Computed values

Li7Ce2Co2 [Cmmm]
functional: r2SCAN
net magnetization: 0.00 μB/atom

Ga4 Hg1 Sb4 Se1 [R3m]
functional: HSE06
net magnetization: 0.00 μB/atom

H3 N1 P2 S2 [Cm]
functional: r2SCAN+D4
net magnetization: 0.00 μB/atom

Co1 I6 P2 [C2/c]
functional: r2SCAN+U+rVV10
net magnetization: 0.00 μB/atom

K3 Mo5 O15 [P4/mbm]
functional: r2SCAN+U
remark: the magnetic order is undecided
net magnetization: 0.10 μB/atom

Na5Fe4O8 [P1]
functional: r2SCAN
net magnetization: 0.06 μB/atom

zirconium(I) chloride (ZrCl) [R3̄m]
functional: PBE
net magnetization: 0.00 μB/atom

Cr1 Ge1 O4 [I4₁md]
functional: r2SCAN
net magnetization: 0.33 μB/atom

Ca2 H7 La1 [P3m1]
functional: r2SCAN
net magnetization: 0.00 μB/atom

Fe1 Ga1 O5 Sr2 [Ima2]
functional: r2SCAN+U
net magnetization: 0.00 μB/atom

Cu1 Ge2 Ir1 Pr1 [P4/nmm]
functional: PBE
remark: 4f moments left out
net magnetization: 0.00 μB/atom

Fe1 H1 Mg1 O3 [P3̄m1]
functional: r2SCAN+rVV10
net magnetization: 0.00 μB/atom

Ge3 In2 La4 Pt1 [Immm]
functional: PBE
net magnetization: 0.00 μB/atom

H2 I1 Na1 Se1 [Pmma]
functional: r2SCAN+rVV10
net magnetization: 0.00 μB/atom

F6 Mo1 Na1 Rb2 [P4/mmm]
functional: r2SCAN+U
net magnetization: 0.00 μB/atom

Be2AlVN4 [Pc]
functional: r2SCAN
net magnetization: 0.00 μB/atom

Cu1 Mg1 P1 [P6₃/mmc]
functional: r2SCAN
net magnetization: 0.00 μB/atom

K2 P2 Si1 [Ibam]
functional: HSE06
net magnetization: 0.00 μB/atom

CsRbNi2I6 [P63/mmc]
functional: r2SCAN+rVV10
net magnetization: 0.00 μB/atom

Br1 P1 Sr2 [R3̄m]
functional: HSEsol
net magnetization: 0.00 μB/atom

Ca1 La3 O12 V4 [P4̄2m]
functional: r2SCAN
net magnetization: 0.00 μB/atom

MoN2Cl4 [I4/m]
functional: r2SCAN+U+rVV10
net magnetization: 0.00 μB/atom

Cd2 Gd1 Pt4 [I4/mmm]
functional: r2SCAN
net magnetization: 1.02 μB/atom

tetragonal spinel cobalt manganite
functional: r2SCAN+rVV10
net magnetization: 0.71 μB/atom
experiment: CoMn2O4 (spinel): saturation moment per atom = 0.014 μB (4 K)